Simulation summary

Mo5P6 (P-62m, hexagonal) | r²SCAN | formation enthalpy -0.5 eV atom⁻¹
V4Al2O13 (P-1, triclinic) | r²SCAN | formation enthalpy -2.7 eV atom⁻¹
Hf3AlN2 (P63/mmc, hexagonal) | r²SCAN | formation enthalpy -1.4 eV atom⁻¹
Ag2AlF5 (Immm) | r2SCAN+rVV10 | formation enthalpy -2.6 eV atom⁻¹
KW5ReAsTe7 (P1) | r²SCAN | formation enthalpy -0.1 eV atom⁻¹
TaNiPt2 (Pmmn) | r²SCAN | formation enthalpy -0.7 eV atom⁻¹
Cu4ZnGa2GeS8 (P-42m) | r2SCAN+rVV10 | formation enthalpy -0.6 eV atom⁻¹
CuMo18Ta17C18 (P3m1, trigonal), spin polarisation off | r²SCAN | formation enthalpy -0.4 eV atom⁻¹
HgCsBr3 (Pm-3m, cubic) | r2SCAN+rVV10 | formation enthalpy -1.2 eV atom⁻¹
AlRu6ZrC2 (P4/mmm, tetragonal) | r²SCAN | formation enthalpy -0.2 eV atom⁻¹
Ti16Ge8O47Te (P1, triclinic) | HSEsol | formation enthalpy -2.6 eV atom⁻¹
Mg3Be4CdH16 (P-4) | r²SCAN | formation enthalpy -0.1 eV atom⁻¹